1. Pt2BaP4 (Immm, #71): DFT-HSE06 (remark: without LO-TO splitting) top optical phonon 496 cm-1
2. NiSi2 (Fm-3m), +1% uniaxial strain along [110]: DFT-HSE06 (remark: without LO-TO splitting) top optical phonon 346 cm-1
3. Ti2N2S (P-3m1): PET-OMAD-S (machine-learned potential) (remark: without LO-TO splitting) top optical phonon 601 cm-1
4. VLiTe2 (P6_3/mmc, #194): DFT (LDA) (remark: without LO-TO splitting) top optical phonon 346 cm-1
5. Ga3K3S3Te2Se (P31m, #157): rVV10 (remark: without LO-TO splitting) top optical phonon 278 cm-1
6. NbB4 (Immm, #71), constrained to the CrB4 lattice: PET-OMat-S (machine-learned potential) (remark: without LO-TO splitting) top optical phonon 1091 cm-1
7. Al2Zn3O6 (R3m, #160): DFT-r2SCAN (remark: without LO-TO splitting) top optical phonon 739 cm-1
8. MoO2I2 (C2/c): rVV10 (remark: without LO-TO splitting) top optical phonon 767 cm-1
9. ZrSSe (P-3m1, #164), constrained to the PtSSe lattice: HSE06+D3(BJ) (remark: doubtful: it relaxed to a cell whose proportions differ from the given one's by over 8%; without LO-TO splitting) top optical phonon 408 cm-1
10. Ag2HfWO6 (R-3), on the lattice of Na2HfWO6: DFT-r2SCAN (remark: without LO-TO splitting) top optical phonon 928 cm-1
11. Ga2MgPdLa (F222, #22): DFT-HSE06 (remark: without LO-TO splitting) top optical phonon 267 cm-1
12. NbOCl2Br (C2/m, #12), pressure: 4 GPa: PET-OMat-S+D3(BJ) (machine-learned potential) (remark: without LO-TO splitting) top optical phonon 420 cm-1